Computed values

formula; system; method; remark; result
Co(CO)(NO)* dissociation to Co(NO)* + CO* on CoSi2(111)-Si; -; rev-vdW-DF2; "this method missed its lab check; no saddle, as the path falls straight to the products"; top of the proposed energy profile, referenced to the adsorbed reactant 0.73 eV
amorphous InGaZnO4 of low density (5.24 g/cm³); "O atom (bonded to 2 In and 2 Ga; to 2 In and 1 Ga without the defect; 2.94 Å from the defect) at an O vacancy holding one H (charge -1; as H on metal; the missing O was bonded to 1 In, 1 Ga and 1 Zn; nearest metals Ga at 1.7 Å, Zn at 1.9 Å, Zn at 2.9 Å, In at 3.2 Å and In at 3.6 Å)"; r2SCAN meta-GGA; "not checked against measurements; a learned potential made the glass; it may ionize in a larger cell; metals trap two of the electrons, and in HSE06 such forms are almost never as stable as charge +1; without the cell's charged background, about 0.2 eV higher per unit of positive charge; with the core hole its sign may differ"; "O 1s BE shift (initial state only) vs. mean O BE of the defect-free film -0.04 eV; O 1s binding energy shift in the initial-state approximation, relative to the same atom without the defect 0.04 eV"
reaction MoOCl4* + SiCl3* → MoOCl3* + SiCl4* on the Si-terminated Mo3Si(110) surface; -; rev-vdW-DF2; "this method missed its lab check; the top lies below the separated reactants or products"; E_a relative to separately adsorbed reactants 0.73 eV
gaseous AlCl(OtBu); name: (tert-butoxo)chloroaluminium; CCSD(T)//ωB97X-D3(BJ); not checked against measurements; "vertical ionisation energy (VIE) 8.30 eV; IP_ad (cation rearranges during geometry optimization) 6.99 eV; vertical electron affinity EA_v 1.44 eV; adiabatic EA 1.97 eV; anion vertical electron detachment energy (VEDE) 2.50 eV"
bare TiN(100); "reaction Mo(C6H6)2 → C12H11Mo* + H* (by C-H scission, on the surface's metal atoms) at a full inhibitor layer of bis(dimethylamino)dimethylsilane (bound by SiMe2(NMe2)2 → SiC4H12N* + C2H6N*; 1.1 per nm²), less one molecule per cell,, 1.78 nm² cell"; r2SCAN+rVV10; "not checked against measurements; its electronic state is in doubt"; E_a from the adsorbed state 1.61 eV
gas-phase dissociative electron attachment e⁻ + nPrNH2 → C2H5 + CH2NH2⁻; parent molecule: propylamine; B2GP-PLYP-D3(BJ)//ωB97X-D3(BJ); not checked against measurements; minimum energy thermochemically required for the reaction at 0 K 3.94 eV
amorphous In-Ga-Zn oxide (In:Ga:Zn = 2:2:1); O atom (bonded to 2 In and 1 Ga at 1.94 to 2.20 Å), defect-free, quenched sample 8; HSE06 on r2SCAN geometries; "such values missed their lab check; a learned potential made the glass"; oxygen-17 quadrupolar coupling C_Q 4.67 MHz
wurtzite AlN with Sc on 8.33% of the cation sites; stress-free, one quasi-random Al44Sc4N48 cell; r2SCAN+rVV10; -; open-circuit LA velocity along c, v_L^D 10.50 km s⁻¹